Simulation summary

Q: What does PBE give for tetragonal Ni₄Ti₄Ge₇ [#139]?
A: The net spin moment is 0.00 μB per atom.

Q: What does HSE03 give for rutile-type NiF₂?
A: The net spin moment is 0.00 μB per atom.

Task: estimate the WC result for B2 CoFe [#221] (-3% axial strain in the [110] direction).
Answer: net spin moment 2.24 μB per atom
Measurements on unstrained CoFe (CsCl type (B2), Pm-3m) find a saturation moment per atom of 2.35 μB (atomically ordered).

Q: What does BLYP give for tetragonal NbOsCo₃Cu₃ [#115]?
A: The net spin moment is 0.37 μB per atom.

Task: estimate the LDA result for tetragonal Sr₂FeOsO₆ [#123].
Answer: net spin moment 0.48 μB per atom

Task: estimate the PBE+U result for orthorhombic RbVO₂F₂ [#62].
Answer: net spin moment 0.00 μB per atom

Q: What does r2SCAN+rVV10 give for monoclinic VPtTe₄ [#10] (under 6 GPa pressure)?
A: The net spin moment is 0.30 μB per atom.

Task: estimate the HSEsol result for VPtSi [F-43m].
Answer: net spin moment 0.33 μB per atom

Q: What does PBEsol give for orthorhombic YV₂CoH₆ [#38]?
A: The net spin moment is 0.08 μB per atom.

Task: estimate the PBE result for hexagonal Mn₃Ni₃SbP₂ [#174] ((0001) in-plane biaxial strain of +2.4%).
Answer: net spin moment 0.78 μB per atom

Task: estimate the HSE06 result for rhombohedral Ba₃Mn₂O₈ [#166].
Answer: net spin moment 0.31 μB per atom

Task: estimate the rSCAN result for Heusler Cu₂CoSn (remark: not the ground state).
Answer: net spin moment 0.36 μB per atom